Calculated properties

[HSE06 hybrid DFT] Ge4S3Se (space group P-1, #2), point defect Mo_i, an ordered alloy: distance from the Mo atom to its nearest neighbour, S (charge +4) = 2.42 Å, distance from the Mo atom to its nearest neighbour, S (charge +3) = 2.42 Å, distance from the Mo atom to its nearest neighbour, Ge (charge +2) = 2.44 Å, distance from the Mo atom to its nearest neighbour, Ge (charge 0) = 2.38 Å, distance from the Mo atom to its nearest neighbour, Ge (charge -2) = 2.46 Å, distance from the Mo atom to its nearest neighbour, S (charge -4) = 2.40 Å
[r2SCAN molecular dynamics] chlorinated monoclinic HfO2(-111) with 2.3 terminal Cl per nm² and 6.9 bridging Cl per nm², recoil ejection of O from the surface, kick 25° from the outward normal at a random open azimuth to the O atom, which has 3 O-Hf bonds to the surface and lies 2.20 Å below the highest atom, 1.31 nm² cell at 0 K, one trajectory after a recoil of 11.75 eV: gain in potential energy (at 5.37 fs) = 1.38 eV, gain in potential energy (at 10.55 fs) = 4.70 eV, gain in potential energy (at 17.28 fs) = 7.45 eV, gain in potential energy (at 27.72 fs) = 9.05 eV, gain in potential energy (at 42.41 fs) = 9.72 eV, gain in potential energy (at 54.99 fs) = 10.08 eV
[CCSD(T)//ωB97X-D3(BJ)] gas-phase oxidative addition CuCp + SiH2Cl2 → Cu(SiH2Cl)CpCl (remark: the same calculation in ωB97M-V missed its lab check on activation energies; its basis overbinds saddles with such heavy atoms, so the barrier is probably too low): activation enthalpy at 298 K (from separated reactants, singlet path) = -58.5 kJ/mol
[optB88-vdW//rev-vdW-DF2] reaction Co(Me-amd)2* → Co(Me-amd)* + Me-amd* on Co/Si-terminated CoSi2(110), Me-amd: N,N'-dimethylacetamidinate (remark: the same calculation in rev-vdW-DF2 missed its lab check; DFT didn't follow the whole path): activation barrier from the adsorbed reactant = 0.57 eV, energy of the transition state relative to the gas-phase reactant = -2.93 eV
[harmonic transition-state theory on rev-vdW-DF2] adsorbed Si2H6 reacting with adsorbed Cl to give adsorbed SiH3SiH2 plus adsorbed HCl on the Si-terminated (10-12) surface of TaSi2 precovered with 9.2 Cl per nm², 1.53 nm² cell (remark: this method missed its lab check on clean surfaces' barriers; the surface itself rearranges; the layer rearranges into a lower form than its reference; it may split as it lands; the layer rearranges into a higher form than its reference, and a lower one may exist; an adsorbed state may be short-lived; the layer has a lower arrangement that the search missed; the barrier may be too high, as the path starts above the reactants' lowest state; may include a further rebuilding of the surface; the layer is metastable): log10 of the forward rate constant in s⁻¹ (200 °C, per site at unit coverages) = -17.8, log10 of the forward rate constant in s⁻¹ (300 °C, per site at unit coverages) = -12.7, log10 of the forward rate constant in s⁻¹ (400 °C, per site at unit coverages) = -9.1
[LAK on r2SCAN geometries] amorphous In-Ga mixed oxide with a molar In-to-Ga ratio of 2:1, O atom (bonded to 3 In and 1 Ga; 3.49 Å from the defect) at interstitial H (charge -1; as H on metal; nearest metals In at 1.8 Å, In at 1.8 Å, Ga at 3.0 Å, Ga at 3.1 Å and In at 3.3 Å) (remark: such values missed their lab check; a learned potential made the glass; usually not the lowest form at this charge): quadrupole coupling C_Q of ¹⁷O = 2.23 MHz
[r2SCAN+rVV10//rev-vdW-DF2] Al(C2H5)3 adsorbed on Al/Sc-terminated Al3Sc(111) precovered with 2.5 (MeCp) per nm², 2.03 nm² cell (remark: the same calculation in rev-vdW-DF2 missed its lab check on clean surfaces; the surface itself rearranges; may include a further rebuilding of the surface; the clean surface's cell may differ in width; it binds differently on the clean surface): change in adsorption energy from the clean surface (positive if weaker) = 0.56 eV
[PBEsol ΔSCF on r2SCAN+rVV10 geometries] bare amorphous Al2O3, C atom (bonded to 3 H and N; one of 2 alike) of intact adsorbed SiMe3(NMe2), coverage 0.90 per nm² (remark: not checked against measurements; one small patch, and a learned potential made the glass; at best metastable, as a reacted form is lower): core-level C 1s binding-energy shift (relative to C bonded to 3 H and N in gaseous SiMe3(NMe2)) = 0.54 eV
[r2SCAN meta-GGA] HfO4Zr (space group P-1, #2), point defect Ar_i, an ordered alloy (remark: this charge state isn't settled): distance from the Ar atom to its nearest neighbour, O (charge -1) = 2.39 Å
[harmonic transition-state theory on r2SCAN+rVV10//rev-vdW-DF2] hydrogen abstraction from H2O* by acac*, yielding OH* and Hacac*, on Cu(111), Hacac: acetylacetone (enol), acac: acetylacetonate (remark: the same calculation in rev-vdW-DF2 missed its lab check on barriers; a lower minimum lies just before the saddle): log10 of the forward rate constant in s⁻¹ (200 °C, per site at unit coverages) = 10.9, log10 of the forward rate constant in s⁻¹ (300 °C, per site at unit coverages) = 10.9, log10 of the forward rate constant in s⁻¹ (400 °C, per site at unit coverages) = 10.9
[HSE06 ΔSCF] amorphous Al2O3 on amorphous In3GaZn2O8, O atom (bonded to 2 Al at 1.73 to 1.74 Å with an angle of 138°; 4.9 Å from the defect's centre; 1.8 Å into the amorphous Al2O3 from the interface) at an O vacancy (charge +2; 2.8 Å into the amorphous In3GaZn2O8 from the interface) in a stack (remark: atoms' shifts narrowly missed their lab check; one small model of the interface; includes a wider rearrangement of the stack; atoms move off their sites): core-level O 1s binding-energy shift (relative to the mean line inside the amorphous Al2O3 without the defect) = -0.44 eV
[HSE06-D3(BJ)//r2SCAN+rVV10] otherwise H-covered AlN(0001), reaction B(C2H5)3(g) + NH2* → NH(B(C2H5)2)* + C2H6(g) (exchange with a surface group; the two bonds swap partners) at a surface Al atom, H on three top atoms in four, a neighbouring Al bears H, 1.00 nm² cell (remark: not checked against measurements; the surface rearranged as it relaxed): activation barrier (from the adsorbed state) = 1.54 eV, transition-state energy (relative to the separated reactants) = 0.47 eV, reverse barrier (from the adsorbed products) = 2.21 eV, overall barrier (largest rise from any state to a later one, desorption included) = 1.54 eV
[r2SCAN molecular dynamics] initially clean Al(110) with 1.1 O atoms added per nm², recoil ejection of Al from the surface, kick along the outward normal to the Al atom, which has 6 Al-Al and 1 Al-O bonds to the surface and lies 0.43 Å below the highest atom, 0.90 nm² cell at 0 K, one trajectory after a recoil of 5.551 eV: kinetic energy of the Al along the normal (at 8.53 fs) = 5.19 eV, kinetic energy of the Al along the normal (at 17.57 fs) = 4.71 eV, kinetic energy of the Al along the normal (at 25.48 fs) = 4.22 eV, kinetic energy of the Al along the normal (at 35.68 fs) = 3.44 eV, kinetic energy of the Al along the normal (at 47.13 fs) = 2.54 eV, kinetic energy of the Al along the normal (at 58.12 fs) = 1.85 eV
[HSE06 hybrid DFT] layer of (001)-oriented m-HfO2 with an amorphous SiO2 underlayer, Hf atom (bonded to 6 O at 2.03 to 2.15 Å; 2.3 Å from the defect's centre; 6.2 Å into the monoclinic HfO2 from the other interface) at an O vacancy (charge +2; 5.9 Å into the monoclinic HfO2 from the interface) in a stack (remark: one small model of the interface): intrinsic-atomic-orbital (IAO) charge of Hf (ground state) = 1.53 e
[RPBE//rev-vdW-DF2] the reaction AlCl3* → AlCl2* + Cl* on Al-terminated γ-TiAl(110) precovered with 4.4 N(CH3)2 per nm², 1.37 nm² cell (remark: the surface itself rearranges; the layer rearranges into a higher form than its reference, and a lower one may exist; the saddle has no imaginary mode on a rigid slab; the reactant is unbound in this method, so this means little): activation barrier from the adsorbed reactant = 0.60 eV
[RPBE//r2SCAN+rVV10] otherwise clean GaAs(110), strained by +3.0% in its plane, reaction H* + H* → H2(g) (recombinative desorption) at two bonded surface atoms (Ga-H and As-H), 1.44 nm² cell (remark: not checked against measurements): reaction energy (to the separated products) = -0.12 eV, reaction energy (to the adsorbed products, before desorption) = -0.07 eV, desorption energy of the gaseous product = -0.05 eV
[PBE0-D3(BJ)/SMD//B3LYP-D4] Si–Si bond cleavage by water in the Si cluster model SiH(SiH3)2-SiH3 in the aqueous phase, no further explicit waters, etchant at 1 mol/L, direct path with no adduct (remark: this method missed its lab check): Gibbs energy of the reactant complex relative to the separated reactants (25 °C) = 7.0 kJ/mol, Gibbs energy of the transition state relative to the separated reactants (Si-O forms, Si-Si breaks and H transfer, 25 °C) = 180.5 kJ/mol, Gibbs energy of the product complex relative to the separated reactants (25 °C) = -15.4 kJ/mol
[DD-PBE0 on HSE06 geometries] 4H-CSi (space group P63mc, #186), Cl_C–P_Si pair, 4H polytype, charge -1, spin 1/2, on the hexagonal site of C and the quasi-cubic site of Si, about C1 symmetry, nucleus: Cl with 2 Si at 2.11 to 2.41 Å, part of the defect, 2.41 Å from the atom with the most spin: quadrupole coupling eQVzz/h of ³⁵Cl = -24.2 MHz, net spin on the atom (in its Voronoi cell) = 0.021 electrons
[HSE06 on r2SCAN geometries] amorphous In-Ga mixed oxide with a molar In-to-Ga ratio of 1:2, O atom (bonded to 1 In and 2 Ga; 3.54 Å from the defect) at an O vacancy holding one H (charge +1; as H on metal; the missing O was bonded to 1 In and 2 Ga; nearest metals Ga at 1.7 Å, In at 2.0 Å, Ga at 2.6 Å, Ga at 3.3 Å and In at 3.4 Å) (remark: such values missed their lab check; a learned potential made the glass): quadrupole coupling C_Q of ¹⁷O = 6.52 MHz
[RPBE//rev-vdW-DF2] MoCl5 on Mo(321) with 7.2 preadsorbed CH3 per nm², 1.11 nm² cell (remark: the same calculation in rev-vdW-DF2 missed its lab check on clean surfaces; the layer rearranges into a higher form than its reference, and a lower one may exist; the search may have missed a lower arrangement of the layer): adsorption energy (negative if bound) = 0.67 eV
[r2SCAN meta-GGA] TiN(111)/o-Hf0.5Zr0.5O2/TiN(111) heterostructure with extra O at an areal density of 5.6 nm⁻², Hf atom (bonded to 6 O at 2.05 to 2.28 Å; 2.3 Å from the defect's centre; 5.4 Å into the orthorhombic Hf0.5Zr0.5O2 from the electrode's outer plane that the polarization points away from) at an O vacancy (4.0 Å into the orthorhombic Hf0.5Zr0.5O2 from the electrode's outer plane that the polarization points away from) in a stack (remark: one small model of the interface; the oxide has a head-to-head domain wall): Bader charge of Hf (ground state) = 2.57 e
[r2SCAN ΔSCF on r2SCAN+rVV10 geometries] clean Ta(110) surface, C atom (in C2H5N; bonded to 2 H and N, and to 2 Ta of the surface) of reacted SiMe2(NMe2)2 (split into C4H12NSi (on Ta), C2H5N (on Ta) and H (on Ta)), coverage 0.81 per nm² (remark: its lab check passed, but had no case like this; other products may be lower): core-level C 1s binding energy (from the Fermi level, calibrated to one measured line) = 284.81 eV
[r2SCAN+rVV10] glassy MgSiO3, reaction Si-O + HBr → Si-Br + H-O of one molecule with one Si-O bond, at one 1.64 Å bond picked for a low transition state, with the attacked Si bonded to 4 O, and the leaving O to 2 Si and 1 Mg at angles of 124° and 130° to the bond (remark: not checked against measurements; a learned potential made the glass; other bonds change too; the search is unsure in glasses with a metal): energy of the molecule beside the bond before it reacts (relative to the free gas and the empty glass) = 0.93 eV
[CCSD(T)//ωB97X-D3(BJ)] appearance of H⁺ from gaseous AlH(NiPr2) under electron impact (co-products: Al(NiPr2) + 2 e⁻) (remark: not checked against measurements): thermochemical threshold energy at 0 K = 15.35 eV
[PBEsol with a finer k-mesh on r2SCAN+rVV10 geometries] Mo(110)/w-Al0.67Sc0.33N(0001)/Mo(110) capacitor in short circuit, 8 cation planes thick, ordered alloy with zigzag chains of the rarer cation, bcc Mo strained to fit the film, abrupt single-domain model, with Nb in place of the metal of the electrode's first plane at its top interface, polarized toward the top interface (remark: the same calculation in HSE06 missed its lab check): electron barrier (interface that the polarization points away from) = 0.81 eV, electron barrier (interface that the polarization points toward) = 1.12 eV, hole barrier (interface that the polarization points away from) = 2.04 eV, hole barrier (interface that the polarization points toward) = 1.74 eV
[r2SCAN meta-GGA] B2Ta (space group P6/mmm, #191), Si_i migration: magnetic moment of Si (in the lowest state) = 0 μB, relaxation volume (in the lowest state) = 20.3 Å³, shortest Si-B distance (in the lowest state) = 1.93 Å
[harmonic transition-state theory on optB88-vdW//rev-vdW-DF2] reaction Ru(cymene)(tmm)* → Ru(CH2C(CH)CH2)(cymene)* + H* on Ru(0001) precovered with 7.5 NH per nm², 1.59 nm² cell, cymene: p-cymene, tmm: trimethylenemethane (remark: the same calculation in rev-vdW-DF2 missed its lab check on clean surfaces' barriers; the layer has a lower arrangement that the search missed; any barrier to entering the layer is left out; may be too fast, as any rise to the separated fragments isn't counted): log10 of the reaction probability per collision from the gas (300 °C, if the layer doesn't block it) = -2.9
[harmonic transition-state theory on optB88-vdW//rev-vdW-DF2] adsorbed Si3H8 reacting with adsorbed Cl to give adsorbed SiH3SiH2SiH2 plus adsorbed HCl on the Si-terminated (110) surface of Mo3Si precovered with 8.9 Cl per nm², 1.35 nm² cell (remark: the same calculation in rev-vdW-DF2 missed its lab check on clean surfaces' barriers; the layer rearranges into a higher form than its reference, and a lower one may exist; the barrier may be too high, as the path starts above the reactants' lowest state): log10 of the forward rate constant in s⁻¹ (200 °C, per site at unit coverages) = -29.5, log10 of the forward rate constant in s⁻¹ (300 °C, per site at unit coverages) = -22.6, log10 of the forward rate constant in s⁻¹ (400 °C, per site at unit coverages) = -17.8
[r2SCAN meta-GGA] a-InGaZnO (In:Ga:Zn = 3:1:1), In atom (bonded to 6 O; 2.56 Å from the defect) at interstitial H (charge +1; as a hydroxyl; nearest metals In at 2.4 Å, Zn at 2.6 Å, In at 2.6 Å, In at 2.9 Å and Ga at 3.0 Å) (remark: such values missed their lab check, which had only other elements; a learned potential made the glass): quadrupole coupling C_Q of ¹¹⁵In = 270 MHz, field-gradient asymmetry η = 0.61
[r2SCAN meta-GGA] amorphous In-Ga-Zn oxide (In:Ga:Zn = 1:1:2), O atom (bonded to 2 In and 1 Zn; 3.20 Å from the defect) at an O vacancy with one H 2.4 Å away (charge -1; as H on metal; the missing O was bonded to 1 In, 1 Ga and 2 Zn; the metals nearest to the vacant site are Zn at 1.5 Å, Zn at 1.6 Å, In at 2.0 Å, Ga at 3.0 Å and Ga at 3.6 Å) (remark: such values missed their lab check; a learned potential made the glass; it may ionize in a larger cell; metals trap two of the electrons, and in HSE06 such forms are almost never as stable as charge +1; includes a lasting rearrangement of the glass): quadrupole coupling C_Q of ¹⁷O = 6.52 MHz, field-gradient asymmetry η = 0.30
[HSE06 on r2SCAN+rVV10 geometries] polar orthorhombic (Pca21) Hf0.5Zr0.5O2 with Zn on 3.12% of the cation sites and compensating vacancies on 1.56% of the O sites, clamped to the polar phase's (111) plane at -2% biaxial strain, in its own lowest orientation, one quasi-random Zr16Hf15ZnO63 cell (remark: not checked against measurements): highest filled level relative to the polar Pca21 film's (aligned at the anions) = 0.00 eV, lowest empty level relative to the polar Pca21 film's (aligned at the anions) = 0.00 eV
[r2SCAN+rVV10] hydroxylated α-cristobalite SiO2(101) (single silanols, 4.9 OH/nm²), reaction La-O-H* + ZnEt2 → La-O-ZnEt* + C2H6 (next cycle's ligand exchange; following O-H* + LaCp3 → O-La(C5H5)2* + CpH and then O-La(C5H5)2* + H2O → O-La(C5H5)(OH)* + CpH and then O-La(C5H5)(OH)* + H2O → O-La(OH)2* + CpH; the grafted La is bonded to two O and two OH of the surface), 1.63 nm² cell (remark: the starting surface has a lower form): highest occupied level of the slab (before the step, relative to vacuum) = -7.07 eV, lowest unoccupied level of the slab (before the step, relative to vacuum) = -1.37 eV, change in the cell's outward dipole (at the transition state, from the surface before the step) = 0.14 e Å